Be$_5$Ni$_7$ (P-3m1, No. 164) by r2SCAN → rigidity modulus 99 GPa, elastic modulus 256 GPa
NbNi2Cu (I4/mmm) by r2SCAN → rigidity modulus 65 GPa, elastic modulus 178 GPa
GaCo$_7$HfLu$_3$ (R3m, No. 160) by r2SCAN → rigidity modulus 47 GPa, elastic modulus 126 GPa
Lu2CdSe4 (Imma) by r2SCAN+rVV10 → rigidity modulus 31 GPa, elastic modulus 79 GPa
Th8Au9In7 (F-43m) by r2SCAN → rigidity modulus 30 GPa, elastic modulus 81 GPa
BaTiN2 (R3, No. 146) by r2SCAN → rigidity modulus 24 GPa, elastic modulus 62 GPa
Pr2Ti3O9 (P-3c1) by r2SCAN → rigidity modulus 98 GPa, elastic modulus 251 GPa
Nd5NSe4 (P21/m) by r2SCAN → rigidity modulus 43 GPa, elastic modulus 108 GPa
CuSr$_3$P$_2$ (P3m1, No. 156) by r2SCAN+rVV10 → rigidity modulus 11 GPa, elastic modulus 29 GPa
GaCo$_3$Y$_2$O$_8$ (P-1, No. 2) by r2SCAN → rigidity modulus 61 GPa, elastic modulus 163 GPa
Ir$_4$Cu$_4$PbBa$_7$O$_{24}$ (P2, No. 3) by r2SCAN+U → rigidity modulus 53 GPa, elastic modulus 138 GPa
ordered Ga$_{0.2}$Al$_{0.8}$Sb (Cmc2$_1$, No. 36) by r2SCAN+rVV10 → rigidity modulus 32 GPa, elastic modulus 81 GPa
Mg$_3$TeO$_6$ (Ia-3, No. 206) by r2SCAN → rigidity modulus 87 GPa, elastic modulus 218 GPa
InVO2F4 (P-1) by r2SCAN+rVV10 → rigidity modulus 38 GPa, elastic modulus 84 GPa
Re$_3$W$_2$O$_2$N$_8$H$_5$ (Cm, No. 8) by r2SCAN+rVV10 → rigidity modulus 56 GPa, elastic modulus 151 GPa
CuSbF$_6$ (R-3, No. 148) by r2SCAN → rigidity modulus 11 GPa, elastic modulus 24 GPa